Crystal, Space group, Functional, Result
BaFP, P222₁, DFT (r2SCAN), density 4.11 g/cc; cohesive energy 4.66 eV/atom
Gd₃Ni₂Pb, Pnma, DFT (r2SCAN), density 9.24 g/cc; E_compound − E_competing phases 44 meV per atom; cohesive energy 4.48 eV/atom; N(EF) 0.73 per eV per atom